Computed values

| Crystal | System | Method | Remark | per-cell infrared absorption intensity summed over x and y in the surface plane [km/mol] |
|---|---|---|---|---|
| low-cristobalite SiO₂(101) (single-silanol coverage: 4.9 nm⁻²) | band of the umbrella of CH3 bonded to Hf (one mode per cell) at the reacting site after the step O-H* + Hf(MeCp)2Me(OMe) → O-Hf(MeCp)Me(OMe)* + MeCpH, cell covering 1.6 square nanometres | DFT-PBEsol | not checked against measurements; the product may have lower forms; rough, from few k-points | 8.9 |